Computed values

Crystal  Symmetry  Functional  Result
TlSrUBr₆  P3̄1c  r2SCAN+U shifted to the HSE06 gap  refractive index at 589 nm (across c) 1.89; refractive index at 589 nm (along c) 1.86
NaFeNbSe₃  P2₁/m  r2SCAN shifted to the HSE06 gap  refractive index at 589 nm (along b) 3.09; refractive index at 589 nm (at 28° from a) 3.09; refractive index at 589 nm (at 50° from c) 3.44
Na₂LiCdCl₅  Cmc2₁  r2SCAN shifted to the HSE06 gap  refractive index at 589 nm (along a) 1.71; refractive index at 589 nm (along b) 1.72; refractive index at 589 nm (along c) 1.70
Ag2Cu2TeO6  C2/m  r2SCAN shifted to the HSE06 gap  refractive index at 589 nm (at 25° from c) 2.16; refractive index at 589 nm (at 31° from a) 2.25; refractive index at 589 nm (along b) 2.51
OsSe₂Cl₁₂  Fdd2  r2SCAN+rVV10 shifted to the HSE06 gap  refractive index at 589 nm (along a) 2.41; refractive index at 589 nm (along b) 2.42; refractive index at 589 nm (along c) 2.49
Na₂SbAsTe₄  P2/m  r2SCAN+rVV10 shifted to the HSE06 gap  refractive index at 589 nm (along c) 4.57; refractive index at 589 nm (perpendicular to the bc plane) 5.41; refractive index at 589 nm (along b) 5.98
Rb₃NaIr₂O₈  C2/m  r2SCAN shifted to the HSE06 gap  refractive index at 589 nm (at 18° from a) 1.80; refractive index at 589 nm (along b) 2.17; refractive index at 589 nm (at 14° from c) 2.50
SrCaHgP2  Cmc21  r2SCAN+rVV10 shifted to the HSE06 gap  refractive index at 589 nm (along a) 3.76; refractive index at 589 nm (along b) 3.95; refractive index at 589 nm (along c) 3.57
Cs2AgF6  I4/mmm  r2SCAN shifted to the HSE06 gap  refractive index at 589 nm (across c) 1.66; refractive index at 589 nm (along c) 1.60
CsYMgSe3  Cmcm  r2SCAN+rVV10 shifted to the HSE06 gap  refractive index at 589 nm (along a) 2.34; refractive index at 589 nm (along b) 2.23; refractive index at 589 nm (along c) 2.32
Ra₂TcF₈  C2/m  r2SCAN shifted to the HSE06 gap  refractive index at 589 nm (along b) 1.52; refractive index at 589 nm (nearly perpendicular to the ab plane) 1.54; refractive index at 589 nm (at 8° from a) 1.55
Cs₃KCu₂P₂  Pm  r2SCAN+rVV10 shifted to the HSE06 gap  refractive index at 589 nm (at 27° from a) 2.59; refractive index at 589 nm (at 47° from c) 2.94; refractive index at 589 nm (along b) 3.37
Pb₄MnS₅  I4  r2SCAN+rVV10 shifted to the HSE06 gap  refractive index at 589 nm (across c) 4.20; refractive index at 589 nm (along c) 4.14
Sr₂MnTaO₆  C2/m  r2SCAN+U shifted to the HSE06 gap  refractive index at 589 nm (along b) 2.22; refractive index at 589 nm (at 41° from a) 2.22; refractive index at 589 nm (at 21° from c) 2.31
LiTlTcBr₆  P3̄1c  r2SCAN+rVV10 shifted to the HSE06 gap  refractive index at 589 nm (across c) 2.57; refractive index at 589 nm (along c) 2.71
Ca₂CrF₆  P2₁/c  r2SCAN+U shifted to the HSE06 gap  refractive index at 589 nm (along b) 1.41; refractive index at 589 nm (nearly perpendicular to the ab plane) 1.42; refractive index at 589 nm (at 6° from a) 1.43
LaTiO₃Br  C2/m  r2SCAN shifted to the HSE06 gap  refractive index at 589 nm (along b) 2.08; refractive index at 589 nm (at 42° from c) 2.09; refractive index at 589 nm (at 27° from a) 2.16
Mg₅Ti₁₃O₃₀  Cm  r2SCAN+U shifted to the HSE06 gap  refractive index at 589 nm (at 32° from c) 1.92; refractive index at 589 nm (along b) 2.00; refractive index at 589 nm (at 26° from a) 2.10
Rb₂AgCuF₈  Immm  r2SCAN shifted to the HSE06 gap  refractive index at 589 nm (along a) 1.43; refractive index at 589 nm (along b) 1.80; refractive index at 589 nm (along c) 1.77
TlLuGeS3  P21/m  r2SCAN+rVV10 shifted to the HSE06 gap  refractive index at 589 nm (perpendicular to the ab plane) 2.86; refractive index at 589 nm (along a) 3.05; refractive index at 589 nm (along b) 3.54
C₁₅H₁₇AuBrN₅  P1̄  r2SCAN+rVV10 shifted to the HSE06 gap  refractive index at 589 nm (at 38° from a) 1.74; refractive index at 589 nm (at 26° from b) 1.80; refractive index at 589 nm (at 21° from c) 1.90
Na₃PtSc₃O₈  R3̄m  r2SCAN shifted to the HSE06 gap  refractive index at 589 nm (across c) 2.05; refractive index at 589 nm (along c) 1.86
RbFePdF₆  P312  r2SCAN+U shifted to the HSE06 gap  refractive index at 589 nm (across c) 1.54; refractive index at 589 nm (along c) 1.48
Sr₂CuO₂Se  P4/mmm  r2SCAN shifted to the HSE06 gap  refractive index at 589 nm (across c) 2.81; refractive index at 589 nm (along c) 2.28